DFT results

r2SCAN+rVV10 with HSE06 band edges run on P63/mmc Ta2GaC(0001) on F-43m CdTe(110) (remark: this method failed a lab check: a barrier's change between two metals on one substrate) finished: electron barrier = -0.212 eV, hole barrier = 1.50 eV
r2SCAN+rVV10 with HSE06 band edges run on SnO₂(100) with an InI(010) overlayer finished: valence offset (film less substrate) = 3.37 eV, conduction offset (film less substrate) = 1.93 eV
r2SCAN+rVV10 run on film of MgCu₂(110) on SrBiO₃(010) finished: shortest distance across = 1.91 Å, interface dipole = 0.124 eV
r2SCAN+rVV10 run on film of MnIr(110) on Co₂FeAl(111) finished: work of separation = 4.24 J/m², shortest distance across = 2.26 Å, contact potential = 0.857 eV
r2SCAN+rVV10 run on I4/mmm WSi2(001) on P63/mmc WS2(0001) finished: shortest distance across = 2.78 Å, interface dipole = -0.109 eV
r2SCAN+rVV10 run on film of Li₂S(110) on Sr₂Ta₂O₇(010), coincidence cell 2 finished: work of separation = 0.570 J/m², shortest distance across = 1.92 Å, interface dipole = 0.494 eV
r2SCAN+rVV10 with HSE06 band edges run on Ag₂SiS₃(10-1) with a GaSe(0001) (P6₃/mmc) overlayer finished: valence offset (film less substrate) = 0.667 eV, conduction offset (film less substrate) = -0.0471 eV
r2SCAN+rVV10 run on film of Pt(111) on TiAl₃(112) finished: work of separation = 5.42 J/m², shortest distance across = 2.53 Å, contact potential = 1.59 eV
r2SCAN+rVV10 run on 2D heterostructure WSe₂/HfNI finished: binding energy = 16.4 meV/Å², spacing = 3.71 Å, interface dipole = 0.0640 eV
r2SCAN+rVV10 run on film of SrPd₂(100) on ThP(100) finished: work of separation = 2.00 J/m², shortest distance across = 2.42 Å, contact potential = 0.981 eV
r2SCAN+rVV10 with HSE06 band edges run on Pt(111)/t-HfO₂(101) interface (remark: this method failed a lab check: a barrier's change between two metals on one substrate) finished: electron barrier = 3.27 eV, hole barrier = 3.03 eV [experiment: Pt on HfO2: Schottky barrier for electrons = 3.3 eV (film, from band gap minus valence band offset, XPS), Schottky barrier for holes = 2.8 eV (film, valence band top relative to Pt Fermi level, XPS)]
r2SCAN+rVV10 with HSE06 band edges run on Cu₂O(110) with a SrAgP(10-14) overlayer finished: valence offset (film less substrate) = 1.34 eV, conduction offset (film less substrate) = 0.332 eV